Calculated properties

## Sr3Sc4O9 in R3, no. 146, Y at the Sr position (Y_Sr) (site 3 of 3), 1 out of 6
DFT-HSE06 results
remark: doubtful: it includes the strain energy of another functional's geometry
substitution energy: 0.1 eV